Crystal	Symmetry	System	Functional	Calculated max. energy gap near EF [eV]	Calculated E_LUMO − E_HOMO [eV]
Cs3CdCl5	I4/mcm	-	hybrid DFT (HSE06)	4.941	4.941
Sr2MgPoO6	C2/m	neutral Po on the Sr site, simulation box of 30 atoms	OFR2	1.281	0.678